Computed values

MoTiN (I41md) by r²SCAN -> resistivity times mean free path, ρλ (in the basal plane) 11.96 10⁻¹⁶ Ω m², resistivity times mean free path, ρλ (along c) 17.63 10⁻¹⁶ Ω m², Poisson's ratio (Hill average) 0.305, longitudinal speed of sound in a polycrystal 7.054 km/s, transverse speed of sound in a polycrystal 3.734 km/s, elastic Debye temperature 543.2 K
Co2RuTa (P4/mmm) by r²SCAN -> density of states within about 0.2 eV of the Fermi level 0.893 states/eV per atom, mean Fermi velocity 3.462 10⁵ m/s, Drude plasma energy (mean over directions) 5.032 eV, Drude plasma energy (in the basal plane) 4.736 eV, Drude plasma energy (along c) 5.578 eV, resistivity times mean free path, ρλ (mean over directions) 7.255 10⁻¹⁶ Ω m²